Simulation summary

r2SCAN meta-GGA run on BiZnCaSb [I4/mmm], -0.5% isotropic strain within the (100) plane finished: c-axis lattice parameter = 21.89 Å, ρ = 6.764 g cm⁻³, mean NN distance = 3.004 Å, shortest Sb–X distance (X in the first shell) = 2.770 Å, largest Sb–ligand distance in the first coordination shell = 2.783 Å, ε_zz (z normal to the (100) plane) = 0.365 %
r2SCAN meta-GGA run on FeMn₃Ti₄ [P4/mmm], +1% isotropic strain within the (100) plane finished: c-axis lattice parameter = 11.98 Å, ρ = 6.528 g cm⁻³, mean NN distance = 2.571 Å, shortest Mn–X distance (X in the first shell) = 2.567 Å, largest Mn–ligand distance in the first coordination shell = 2.579 Å, ε_zz (z normal to the (100) plane) = -0.661 %
r2SCAN meta-GGA run on Pb₃Cd₃LaCe [P-4m2], +2.4% isotropic strain within the (100) plane finished: c-axis lattice parameter = 9.799 Å, ρ = 9.243 g cm⁻³, mean NN distance = 3.342 Å, shortest Pb–X distance (X in the first shell) = 3.340 Å, largest Pb–ligand distance in the first coordination shell = 3.524 Å, ε_zz (z normal to the (100) plane) = -2.391 %
DFT (PBEsol) run on chromium(III) nitride [I4/mmm], [100] axis strained uniaxially by -3% finished: c-axis lattice parameter = 4.066 Å, ρ = 6.577 g cm⁻³, mean NN distance = 2.026 Å, shortest Cr–X distance (X in the first shell) = 2.026 Å, largest Cr–ligand distance in the first coordination shell = 2.033 Å, average transverse strain = 0.887 % [measured: unstrained CrN (NaCl type, Fm-3m): density 6.1 g/cm³ (X-ray density, X-ray powder diffraction)]